Simulation summary

When gaseous GeMe3(OCH2CF3) (name: trimethyl(2,2,2-trifluoroethoxy)germane) is calculated with ωB97M-V without VV10//ωB97X-D3(BJ) (remark: not checked against measurements), the α_iso (static, electronic) is 14.6 Å^3. We ran rev-vdW-DF2 on the reaction Co(CO)3(NO)* → Co(CO)2(NO)* + CO* on Si-terminated CoSi2(111) precovered with 16.1 Si per nm² (1.12 nm² cell) (remark: this method missed its lab check on clean surfaces' barriers; it binds differently on the clean surface; the clean surface's value is doubtful) and found that its transition-state energy relative to that on the clean surface, both referenced to the gas phase is 0.14 eV. We ran DFT-HSE06 on 6.25 cat.% Gd + 3.12 cat.% Ce co-doped tetragonal ZrO2 (P42/nmc) with compensating O vacancies on 1.56% of O sites (0 GPa, Zr29Gd2CeO63 quasirandom supercell, single configuration) (remark: the same calculation in r2SCAN+rVV10 missed its lab check) and found that its εr^S (static, mean) is 44.5, its smallest principal component of the clamped static dielectric tensor is 22.8, its middle principal static relative permittivity at fixed strain is 53.6 and its highest principal static relative permittivity at constant strain is 57.2. When rutile-phase TiO2 containing 2 Al in place of Ti and 1 vacant O site per 8 formula units (lowest-energy configuration found, (110) film epitaxially strained to IrO2, space group Cm) is calculated with r2SCAN+rVV10 (remark: not checked against measurements), the normalized projection of the VBM onto O atoms is 0.98, the normalised weight w_Ti at the conduction band edge is 0.91 and the normalised weight w_O at the conduction band edge is 0.09. We ran CCSD(T)//ωB97X-D3(BJ) on the gas-phase dissociative ionization e⁻ + GeH2MeCl → GeHMeCl⁺ + H + 2 e⁻ (remark: not checked against measurements) and found that its minimum energy thermochemically required for the reaction at 0 K is 10.98 eV. We ran CCSD(T)//ωB97X-D3(BJ) on the gas-phase dissociative electron attachment e⁻ + Si(nPr)Cl → SiCl⁻ + nPr (remark: not checked against measurements) and found that its minimum energy thermochemically required for the reaction at 0 K is 1.75 eV. We ran ωB97X-D3(BJ) on gaseous GeMe2(OMe) (name: methoxodimethylgermanium) and found that its ZPE is 3.127 eV. We ran PBE0-D3(BJ)//ωB97X-D3(BJ) on gaseous Te(NCO)2 (name: bis(isocyanato)tellurium) (remark: not checked against measurements) and found that its IP_vert is 8.73 eV, its adiabatic IP is 8.44 eV, its vertical electron affinity is 0.80 eV, its adiabatic electron affinity is 2.64 eV and its anion vertical detachment energy is 3.88 eV. When an interstitial Ta atom in rutile germanium(IV) oxide in P4_2/mnm, tetragonal is calculated with DD-RSH-CAM (remark: this charge state isn't settled), the nearest-neighbor Ta-O distance (charge state +5) is 1.83 Å, the nearest-neighbor Ta-O distance (charge state +3) is 1.86 Å and the nearest-neighbor Ta-O distance (charge state +1) is 1.87 Å. We ran B3LYP-D4/C-PCM on the third transition state in the aqueous cleavage of the Si-O bond of Si(OPO(OH)2)(OSiH3)2-OSiH3 (a cluster model of SiO2) by acid hydrolysis with H3O⁺ (3 further explicit waters, etchant at 1 mol/L, associative path; at this point: Si-O breaks and H transfer) and found that its d(Si–O) for the bond to the leaving group is 2.062 Å and its absolute value of the imaginary frequency is 373 cm^-1. We ran optB88-vdW//rev-vdW-DF2 on an adlayer of WCp on W(110) (1.14 nm² cell) (remark: not checked against measurements; lies above a mixture of thinner and denser layers in rev-vdW-DF2) and found that its integral formation energy per adsorbate at 1.8 nm⁻², W(s)/CH4(g)/H2(g) references is 4.48 eV, its integral formation energy per adsorbate at 2.6 nm⁻², W(s)/CH4(g)/H2(g) references is 4.33 eV and its integral formation energy per adsorbate at 4.4 nm⁻², W(s)/CH4(g)/H2(g) references is 5.05 eV. When an O atom (bonded to 2 Ga and 1 Zn; 3.66 Å from the defect) at an O vacancy (charge +2; the missing O was bonded to 1 Ga and 2 Zn; nearest metals Zn at 2.4 Å, Zn at 2.6 Å, Ga at 2.8 Å, Ga at 3.4 Å and Ga at 3.4 Å) in a-InGaZnO (In:Ga:Zn = 1:3:2) is calculated with LAK on r2SCAN geometries (remark: such values missed their lab check; a learned potential made the glass), the ¹⁷O quadrupolar coupling constant C_Q is 5.47 MHz.